Computed values

formula & space group & system & theory & remark & result \\
\hline
Cu(100) surface carrying 23.7 adsorbed fluorine atoms per nm², with no termination before adsorption & - & reaction F(g) → F(surface), in-plane supercell area: 1.01 nm2 & r2SCAN+rVV10 & this method missed its lab check; a rebuilt layer, which a real surface needn't reach & mean reaction energy (from zero up to this coverage) -3.77 eV \\
reaction Ru(chd)(CO)* → Ru(CO)* + chd* on Al/Ru-terminated RuAl(110) & - & chd: 1,3-cyclohexadiene & r2SCAN+rVV10//rev-vdW-DF2 & this method puts whole depositions too far uphill; the slab's lower magnetic state isn't used & reaction energy (each species adsorbed separately) 0.73 eV \\
Ga₂O₃ in the amorphous phase & - & Ga atom (bonded to 5 O; to 4 O without the defect; 3.72 Å from the defect) at an O vacancy holding one H (charge +1; as H on metal; the missing O was bonded to 3 Ga; nearest metals Ga at 1.7 Å, Ga at 2.1 Å, Ga at 2.3 Å, Ga at 3.3 Å and Ga at 3.3 Å) & DFT (r2SCAN) & not checked against measurements; a learned potential made the glass; without the cell's charged background, about 0.2 eV higher per unit of positive charge; with the core hole its sign may differ & initial-state Ga 1s binding-energy shift (relative to its element's mean in the defect-free film) 0.14 eV; initial-state Ga 1s binding-energy shift (relative to the same atom without the defect) -0.01 eV \\
zinc-blende gallium arsenide & No. 216 & complex of a Mg-on-Ga substitution and an O-on-As substitution (Mg_Ga–O_As), lowest-energy configuration for each charge state & hybrid DFT (HSE06) & - & relaxation volume (charge 0) -10.3 Å³; slope of the formation energy with tensile biaxial strain in the (001) plane (charge 0, minimum over orientations) 39 meV/%; slope of the formation energy with tensile biaxial strain in the (001) plane (charge 0, maximum over orientations) 82 meV/%; slope of the formation energy with tensile strain under uniaxial stress along [110] (charge 0, minimum over orientations) -11 meV/%; slope of the formation energy with tensile strain under uniaxial stress along [110] (charge 0, maximum over orientations) 76 meV/% \\
CoSi₂(001)/Pca2_1-Hf₀.₅Zr₀.₅O₂(001)/CoSi₂(001) junction in short circuit with Si termination of both electrodes & - & 8 cation planes thick, ordered alloy, fluorite-type CoSi2 strained to fit the film, abrupt single-domain model, polarization counted from cubic fluorite, with 1 O added for each outermost cation at its top interface, polarized toward the top interface & TASK on r2SCAN+rVV10 geometries & not checked against measurements; the electrode is strained by up to 5.1%; an electrode reconstructed & out-of-plane electric field in the film (negative if it opposes the polarization) -1.8 MV/cm \\
2H-molybdenum ditelluride & No. 194 & Ni-on-Mo substitution (Ni_Mo) & DD-RSH-CAM & this charge state isn't settled & distance from the Ni atom to its nearest neighbour, Te (charge -2) 2.57 Å; displacement of the Ni atom from the lattice site (charge -2) 0.61 Å \\
indium phosphide & No. 216 & ordered alloy with N substituting for 1 of 8 P atoms, F4̄3m In₈P₇N cell, zero net charge, [111] tensile loading, transverse and shear stresses relaxed & DFT (PBEsol) & - & true tensile stress (at 1% tensile strain) 1.07 GPa; true tensile stress (at 2.5% tensile strain) 2.69 GPa; true tensile stress (at 5% tensile strain) 5.29 GPa; true tensile stress (at 7.5% tensile strain) 7.72 GPa; true tensile stress (at 8.8% tensile strain) 8.81 GPa; true tensile stress (at 10% tensile strain) 9.78 GPa \\
monoclinic HfO₂(1̄11), initially bare, with O replaced by S at 5.3 per nm² & - & recoil ejection of HfS from the surface, Hf at z_top − 1.44 Å (z_top = highest atom), HfS kicked as one unit along the outward normal with its shared ligands, bonded to the surface via 3 Hf-O, 2 Hf-S and 1 S-Hf, A = 1.31 nm², T = 0 K, 19.02 eV recoil, single trajectory & r2SCAN molecular dynamics & may be off, as the trajectory didn't conserve energy well & gain in potential energy (at 111.06 fs) 10.84 eV; gain in potential energy (at 135.06 fs) 12.34 eV; gain in potential energy (at 168.06 fs) 13.32 eV; gain in potential energy (at 216.06 fs) 14.28 eV; gain in potential energy (at 274.77 fs) 13.51 eV; gain in potential energy (at 334.42 fs) 14.40 eV \\
clean MgO(100) surface with an adsorbed Mg_4 cluster & - & most stable configuration found, no reaction with the surface & r2SCAN+rVV10 & this method missed its lab check; a larger cell may hold a lower, longer shape & binding energy per atom against isolated adatoms (positive if bound) 0.26 eV; energy to detach one atom as an isolated adatom 0.59 eV; energy per atom relative to the bulk metal 1.01 eV; binding energy per atom against free atoms (positive if bound) 0.81 eV; energy to split into adsorbed clusters of 2 and 2 atoms 0.92 eV \\
near-interface trivalent germanium (two Ge back bonds, one O back bond), Al₂O₃ on Ge(001) & - & 0.9 Å into the Ge from interface 1, the upper (001) face of Ge against Al2O3, total charge 0, reaction: Ge• + H2 → Ge-H + H & r2SCAN+rVV10 & one path at one site in one model; not checked against measurements & reaction energy from separated reactants to separated products 1.51 eV \\
a-Al₂O₃ functionalized with OH at 7.2 groups/nm² & - & N atom (in C16H41N4Ta; bonded to C and Ta) of reacted Ta(NtBu)(NEt2)3 (turned into C16H41N4Ta (with H2 from the slab, on O)), 0.45 nm⁻² coverage & PBEsol ΔSCF on r2SCAN+rVV10 geometries & its lab check passed, but had no case like this; one small patch, and a learned potential made the glass; the surface is metastable, as it has a lower form; other products may be lower & core-level N 1s binding energy (from the vacuum level of the adsorbate-free surface, calibrated to one measured line) 401.75 eV \\
Rh₂Si & No. 62 & cleavage along the (100) plane, isotypic with Co₂Si, axes chosen so that b < a < c & DFT (r2SCAN) & this method missed its lab check; leaves out plastic flow and lattice trapping & Griffith mode-I fracture toughness (lowest over the crack front's directions) 0.88 MPa m^0.5; Griffith mode-I fracture toughness (highest over the crack front's directions) 1.02 MPa m^0.5 \\
Si on Ti's site in amorphous Ti47N33O20 & - & mean over sites & DFT (r2SCAN) & not checked against measurements; a learned potential made the glass; only 1 site gave a value; sites were chosen for an easy hop of the host's atom & binding energy to a neighbouring Ti vacancy (positive if they attract) 0.53 eV; activation energy of the vacancy hop relative to Ti's own (barrier difference less binding) -1.01 eV \\
bare (001) surface of C54-TiSi₂ & - & Hf atom (in C6H18HfN3; bonded to 3 N, and to 2 Si of the surface) of reacted HfCp(NMe2)3 (split into C6H18HfN3 (on Si and Ti) and C5H5 (on Ti)), 0.64 nm⁻² coverage & r2SCAN+rVV10 & the thin slab distorts; the surface is metastable, as it has a lower form; other products may be lower & shortest bond length Hf-N 2.06 Å; longest bond length Hf-N 2.24 Å; shortest bond length Hf-Si (to the surface) 2.61 Å; longest bond length Hf-Si (to the surface) 2.77 Å; height above the adsorbate-free surface's top heavy atom 2.3 Å \\
a single Ag adatom on W(100) & - & - & RPBE & the same calculation in r2SCAN+rVV10 missed its lab check on barriers & hopping diffusion barrier in the easiest direction 0.290 eV; hopping diffusion barrier in the second easiest direction 0.388 eV \\
pristine Mo(110) slab & - & band of the C-H stretch of CH3 bonded to two Mo and Pt (the 2nd highest in wavenumber of 3 such; one mode per cell) at the reacting site after the step Pt(MeCp)Me3 → Pt(MeCp)Me2* + Me*, slab model with a cell area of 1.1 nm² & DFT (PBEsol) & such values missed their lab check in r2SCAN+rVV10; other bonds also changed, which the equation doesn't show; the product may have lower forms & harmonic wavenumber 2697 cm-1 \\
cubic BP & - & B-site Er & DD-RSH-CAM & not converged with the cell's size & zero phonon line (electron capture at charge +1) 1.65 eV; relaxation energy (electron capture at charge +1) 0.15 eV; mean phonon energy (electron capture at charge +1) 51 meV; lower bound on the Huang Rhys factor (electron capture at charge +1) 2.9; classical barrier to nonradiative capture (electron capture at charge +1) 3.73 eV; emission peak if radiative (electron capture at charge +1) 1.50 eV \\
wurtzite AlN & P63mc & Ge on Al's site next to Zr on Al's site, charge -1, spin 1/2, about Cs symmetry, nucleus: Zr with 4 N at 2.01 to 2.28 Å and 1 Ge at 2.60 Å, part of the defect and with the most spin & DD-PBE0 on HSE06 geometries & hardly checked against measurements for such a metal; much of the isotropic part may be the PAW potential's error; the isotropic part is numerically unsure by about 3 MHz; the orbital term is left out, and may be large; the isotropic part lacks core polarization & isotropic ⁹¹Zr hyperfine coupling a 62.9 MHz \\
rutile germania & - & Cd-on-Ge substitution (Cd_Ge), charge 0, spin 1, about D2h symmetry, nucleus: O with 2 Ge at 1.84 Å and 1 Cd at 2.04 Å, 2.04 Å from the atom with the most spin, mean of 2 alike & r2SCAN on HSE06 geometries & - & quadrupole coupling eQVzz/h of ¹⁷O 8.73 MHz; net spin on the atom (in its Voronoi cell) 0.188 electrons \\
hafnium nitride & No. 225 & free-standing (110) slab, 1.75 nm thick,, conduction along [001] at 300 K, 11 atomic planes thick & PBEsol on rescaled r2SCAN geometries & not checked against measurements & ballistic conductance per width (Fermi level shifted by -0.2 eV) 18.2 G₀/nm; ballistic conductance per width (Fermi level shifted by -0.1 eV) 19.4 G₀/nm; ballistic conductance per width (Fermi level shifted by +0.1 eV) 19.9 G₀/nm; ballistic conductance per width (Fermi level shifted by +0.2 eV) 20.1 G₀/nm \\
m-HfO₂(001)/a-SiO₂ heterostructure & - & O atom (bonded to 1 Si at 1.71 Å and 2 Hf at 2.11 to 2.17 Å; 3.4 Å from the defect's centre; at the interface) at interstitial H (charge +1; 1.5 Å into the amorphous SiO2 from the interface) in a stack & r2SCAN ΔSCF on HSE06 geometries & atoms' shifts narrowly missed their lab check; one small model of the interface & core-level O 1s binding-energy shift (relative to the same atom without the defect) 0.18 eV \\
monoclinic ZrO2 & P21/c & Os on Zr's site, charge +3, spin 1/2, about C1 symmetry, nucleus: Zr with 7 O at 2.04 to 2.30 Å, 3.48 Å from the atom with the most spin & hybrid DFT (HSE06) & hardly checked against measurements for such a metal; the isotropic part lacks core polarization & axial ⁹¹Zr hyperfine coupling b (A∥ = a + 2b) -2.06 MHz \\
an isolated pair of neutral Re and Os atoms & - & lowest electronic state found & scalar-relativistic r2SCAN & - & energy of the next electron configuration found above the lowest (1 Å apart) 0.05 eV; energy of the next electron configuration found above the lowest (1.1 Å apart) 0.03 eV; energy of the next electron configuration found above the lowest (1.2 Å apart) 0.01 eV; energy of the next electron configuration found above the lowest (1.3 Å apart) 0.52 eV; energy of the next electron configuration found above the lowest (1.4 Å apart) 0.71 eV; energy of the next electron configuration found above the lowest (1.5 Å apart) 0.77 eV \\
Ge(100)-(2×1) slab with one OH at the same end of every dimer in a row and one H at the opposite end & - & Ti atom (in Cl3Ti; bonded to 3 Cl, and to O of the surface) of the adsorbed product of the step O-H* + TiCl4 → O-TiCl3* + HCl, 0.78 nm⁻² coverage & PBEsol ΔSCF on r2SCAN+rVV10 geometries & its lab check passed, but had no case like this; its calibration, in a metal, may not carry over; the product may have lower forms; less sure, as electrons probably drifted into a level that the hole pulls down; less sure for a transition metal in a compound & core-level Ti 2p3/2 binding energy (from the vacuum level of the adsorbate-free surface, calibrated to one measured line) 461.44 eV \\